compound	symmetry	system	theory	remark	result
transition state for the gas-phase protolysis reaction Al(C2H5)2I + HI → Al(C2H5)I2 + C2H6	-	singlet pathway	ωB97X-D3(BJ)	-	Al-C distance (breaking bond) 2.02 Å; Al-C Mayer bond order (breaking bond) 0.87; H-I distance (breaking bond) 1.74 Å; H-I Mayer bond order (breaking bond) 0.68; Al-I distance (forming bond) 2.82 Å; Al-I Mayer bond order (forming bond) 0.45
bare m-HfO2(-111) surface	-	one impact of a neutral 50 eV Xe atom, normal incidence, impact parameters 0.80 Å to O (1.2 Å deep) and 1.59 Å to Hf (1.2 Å deep), slab at 0 K, depth measured from the topmost host atom, positive inward	r2SCAN molecular dynamics	one trajectory, not a mean	kinetic energy of the projectile (at 45.7 fs) 21.22 eV; kinetic energy of the projectile (at 51.6 fs) 16.64 eV; kinetic energy of the projectile (at 126.6 fs) 1.21 eV; kinetic energy of the projectile (at 252.4 fs) 0.66 eV; kinetic energy of the projectile (at 404.6 fs) 2.90 eV; kinetic energy of the projectile (at 494.6 fs) 3.29 eV
pristine Co(0001)	-	ordered monolayer of the phosphonic acid C11H26NO3P (R-PO(OH)2 → RPO3H* + ½ H2, R = 11-aminoundecyl), 3.17 molecules/nm², 1 per cell	rev-vdW-DF2	not checked against measurements; uncertain by about 0.2 μB	change in the ferromagnetic slab's spin moment on coating 0.1 μB per molecule
2D HfOF2 (monolayer, NbOI2 prototype)	-	paraelectric reference structure, lattice constants of the ferroelectric phase	r2SCAN+rVV10	not checked against measurements; it has no polar well	energy relative to the polar form 0.0 meV per 8-atom cell
interstitially dissolved H in the subsurface region of Ti5Si3(0001) terminated by Si and Ti	-	weakest-bound H at 10.4 atoms/nm² (5/cell), most stable subsurface site at depth ≤ 2.15 Å, others still adsorbed	rev-vdW-DF2	-	height of H above the clean surface's top atoms -1.55 Å; distance from H to the nearest Ti 2.05 Å; distance from H to the nearest H 2.16 Å; distance from H to the nearest other H of the layer 2.16 Å; Bader charge of H -0.66 e
a-Ga-Zn-O (cation ratio Ga:Zn = 1:1)	-	Zn atom (bonded to 4 O and 1 H; to 5 O without the defect; 1.69 Å from the defect) at interstitial H (charge -1; as H on metal; nearest metals Zn at 1.7 Å, Zn at 1.7 Å, Ga at 3.1 Å, Ga at 3.2 Å and Ga at 3.4 Å)	r2SCAN	not checked against measurements; a learned potential made the glass; usually not the lowest form at this charge; without the cell's charged background, about 0.2 eV higher per unit of positive charge; with the core hole its sign may differ	initial-state Zn 1s binding-energy shift (relative to its element's mean in the defect-free film) -0.26 eV; initial-state Zn 1s binding-energy shift (relative to the same atom without the defect) -0.29 eV
the aqueous conversion of [Cd(CH2N5)2(H2O)4] (distorted octahedral, singlet, ligand bound by 2 ring N) to [Cd(CH2N5)2(H2O)2] (tetrahedral, singlet, ligand bound by 2 ring N)	-	balanced by liquid water; ligand, in any protonation state: 5-aminotetrazolate	LC-ωPBE-D3(BJ)/SMD//B3LYP-D4 with no outer waters	not checked against measurements	standard Gibbs energy change at 25 °C 0.9 kJ/mol
a-In–Ga–Zn–O with cation ratio In:Ga:Zn = 5:1:3	-	O atom (neighbours In at 2.06 Å (which has 4 O), In at 2.21 Å (6 O), In at 2.24 Å (5 O), In at 2.25 Å (6 O); 2.52 Å from the defect) at an O vacancy (charge +2; the missing O was bonded to 3 In and 1 Zn; nearest metals Zn at 2.2 Å, In at 2.4 Å, In at 2.5 Å, In at 2.6 Å and In at 3.0 Å)	LAK on r2SCAN geometries	such values missed their lab check; a learned potential made the glass	quadrupole coupling C_Q of ¹⁷O -1.72 MHz; field-gradient asymmetry η 0.69
rhombohedral LaAlO3	R-3c	vacancy of Al, net spin 0 μB at charge -1 and 1 μB at charge -2	HISS	one charge is never the lowest (negative U); one vibration describes it poorly; from an extrapolated curve; such barriers missed their lab check, and real ones can be far lower	classical capture barrier from the configuration-coordinate curves (electron capture at charge -1) 0.11 eV; Marcus capture barrier (electron capture at charge -1) 0.00 eV; Marcus capture barrier (hole capture at charge -2) 0.34 eV
CH3C(CH2)(CH3)N* → CH3C(CH2)CH3* + N* on Si-terminated Mo3Si(110) with 14.8 Si/nm² preadsorbed	-	simulation cell of 1.35 nm² in the surface plane	rev-vdW-DF2	this method missed its lab check on clean surfaces' barriers; the surface itself rearranges; the layer rearranges into a higher form than its reference, and a lower one may exist; an adsorbed state may be short-lived; the layer rearranges into a lower form than its reference; the layer has a lower arrangement that the search missed; the barrier may be too low, as DFT didn't follow the whole path	reverse activation barrier from the separately adsorbed products 1.29 eV
AlN	-	S-vacancy pair (S_N–V_Al), μ_tot(q = -1) = 1 μB, μ_tot(q = -2) = 0 μB	r2SCAN	such energies were too low in their lab check	vertical emission energy if radiative (electron capture at charge -1) 2.19 eV; vertical photoionization energy (electron release from charge -2) 3.49 eV; vertical emission energy if radiative (hole capture at charge -2) 1.42 eV; vertical photoionization energy (hole release from charge -1) 2.71 eV
a-In–Ga–Zn–O with cation ratio In:Ga:Zn = 2:1:1	-	O atom (bonded to 1 In, 2 Ga and 1 Zn; 3.15 Å from the defect) at interstitial H (charge -1; as H on metal; nearest metals In at 1.8 Å, In at 2.1 Å, In at 2.8 Å, Ga at 3.1 Å and In at 3.2 Å)	r2SCAN	such values missed their lab check; a learned potential made the glass; usually not the lowest form at this charge	quadrupole coupling C_Q of ¹⁷O 2.86 MHz; field-gradient asymmetry η 0.61
single F adatom on bare rutile TiO2(110)	-	-	r2SCAN+rVV10	not checked against measurements; may depend on the cell and k-mesh; depends on the slab's thickness	adsorption energy from the free atom (negative if bound) -2.516 eV
single V adatom on clean RuAl(110)	-	-	transition-state theory on RPBE with rev-vdW-DF2's prefactor	the same calculation in r2SCAN+rVV10 missed its lab check on barriers; functionals disagree on its spin	rate per path of hopping in the second easiest direction (25 °C) 3.1e-06 s⁻¹; rate per path of hopping in the second easiest direction (100 °C) 0.016 s⁻¹; rate per path of hopping in the second easiest direction (250 °C) 270 s⁻¹; rate per path of hopping in the second easiest direction (400 °C) 59000 s⁻¹
InAlP2 (P-4m2) with 1.56% Se substitution for P (3.4×10²⁰ cm⁻³)	-	non-SOC calculation, ordered alloy host at its undoped r2SCAN lattice constants, periodic neutral impurity array	TASK on r2SCAN geometries	the same calculation in HSE06 missed its lab check; the sampled k-points may miss some valleys	Fermi level above the valence band edge 2.588 eV; optical effective mass of the electrons 0.502 m_e; unscreened plasma energy 0.967 eV
Si_2O≡Si dangling bond near the Si(001)/HfSiO4 interface	-	0.7 Å into the Si from interface 1, the upper (001) face of Si against HfSiO4, total charge 0, reaction: Si-H + HCl → Si-Cl + H2	r2SCAN + harmonic transition-state theory	one path at one site in one model; only H's modes are counted; no tunnelling; not checked against measurements	kinetic isotope effect on the forward rate, hydrogen over deuterium (at 125 °C) 1.5; kinetic isotope effect on the forward rate, hydrogen over deuterium (at 400 °C) 1.4
reaction [Ga(H2O)6]³⁺ + C6H15NO3 ⇌ [Ga(C6H15NO3)(H2O)5]³⁺ + H2O in aqueous solution	-	ligand, in any protonation state: triethanolamine	ωB97M-V/SMD//B3LYP-D4 with no outer waters	this method missed its lab check; the method's mean absolute error on like measurements is 9.3 log units	log10 of the binding constant at 25 °C 12.7; standard Gibbs energy of reaction at 25 °C -72.7 kJ/mol
aqueous [Cd(C2HO4)(H2O)5]⁺	-	octahedral, singlet, ligand bound by 1 carboxyl O, protonated at carboxyl O; ligand, in any protonation state: oxalate	ωB97M-V/SMD//B3LYP-D4 with no outer waters	-	HOMO energy -10.343 eV; LUMO energy (may be a diffuse state) 0.312 eV; continuum solvation energy -407.7 kJ/mol; dipole moment (about the center of mass) 18.61 D
a-Al2O3 (7.2 F/nm²)	-	Cl atom (bonded to Cl) of intact adsorbed Cl2, adsorbed at a surface density of 0.90 × 10¹⁴ per cm²	HSE06 ΔSCF on r2SCAN+rVV10 geometries	its lab check passed, but had no case like this; one small patch, and a learned potential made the glass; the surface is metastable, as it has a lower form; less sure, as electrons probably drifted into a level that the hole pulls down	core-level Cl 2p3/2 binding energy (from the vacuum level of the adsorbate-free surface, calibrated to one measured line) 207.46 eV
HfCpNCl adsorbed on Hf/N-terminated HfN(100)	-	-	optB88-vdW//rev-vdW-DF2	the same calculation in rev-vdW-DF2 missed its lab check	formation energy (against Hf(s), CH4(g), HCl(g), NH3(g) and H2(g)) 0.62 eV
F-43m InSb host with cadmium incorporated at 1.56% of the indium lattice positions (2.3×10²⁰ cm⁻³)	-	neutral dopants in a periodic supercell, lattice constants fixed at the undoped r2SCAN+rVV10 values, without SOC	TASK on r2SCAN geometries	not checked against measurements	Fermi level below the valence band edge 0.132 eV; Fermi level below the conduction band edge 0.531 eV
sinoite (Si2N2O)	-	Sc substitutional on Si, μ_tot(q = 0) = 1 μB, μ_tot(q = -1) = 0 μB	HISS	such values missed their lab check	relaxation energy (charge 0, from the geometry of charge -1) 1.10 eV; Huang Rhys factor (charge 0, from the geometry of charge -1) 23; effective phonon energy (charge 0, along the 0/-1 configuration coordinate) 41 meV; relaxation energy (charge -1, from the geometry of charge 0) 1.31 eV; Huang Rhys factor (charge -1, from the geometry of charge 0) 23; effective phonon energy (charge -1, along the 0/-1 configuration coordinate) 49 meV
amorphous In-Ga-Zn oxide (In:Ga:Zn = 1:3:6)	-	O atom (bonded to 1 In, 1 Ga and 2 Zn; 3.88 Å from the defect) at an O vacancy holding one H (charge -1; as H on metal; the missing O was bonded to 1 Ga and 3 Zn; nearest metals Ga at 1.8 Å, Zn at 2.0 Å, Zn at 2.0 Å, Zn at 2.6 Å and In at 3.3 Å)	r2SCAN	not checked against measurements; a learned potential made the glass; it may ionize in a larger cell; metals trap two of the electrons, and in HSE06 such forms are almost never as stable as charge +1; without the cell's charged background, about 0.2 eV higher per unit of positive charge; with the core hole its sign may differ	initial-state O 1s binding-energy shift (relative to its element's mean in the defect-free film) 0.01 eV; initial-state O 1s binding-energy shift (relative to the same atom without the defect) 0.03 eV
KTaO3	Pm-3m	cubic perovskite structure, stretched along [110] with the remaining stresses relaxed to zero	PBEsol	past the first instability in r2SCAN	true tensile stress (at 1% tensile strain) 2.82 GPa; true tensile stress (at 2.5% tensile strain) 6.96 GPa; true tensile stress (at 5% tensile strain) 13.6 GPa; true tensile stress (at 7.5% tensile strain) 20.0 GPa; true tensile stress (at 10% tensile strain) 26.1 GPa; true tensile stress (at 12.5% tensile strain) 31.7 GPa